{"compound": "V6MnCo", "space_group": "Cmmm", "system": "at 7.5 GPa", "method": "HISS", "calculated band gap [eV]": 0.00}
{"compound": "KRb2Ag3O6", "space_group": "P2/m", "method": "DD-r2SCANH", "calculated band gap [eV]": 2.93}
{"compound": "CdMnS2", "space_group": "Cm", "system": "+0.5% biaxial strain in the (100) plane", "method": "DFT-HSE06", "calculated band gap [eV]": 2.71, "experiment": "unstrained Mn0.5Cd0.5S (alloy): optical gap = 2.24 eV (powder, direct-gap plot, (αhν)^2, diffuse reflectance Tauc plot)"}
{"compound": "Cd2Pb4I11Br", "space_group": "Pm", "method": "DFT-HSE06", "calculated band gap [eV]": 2.65}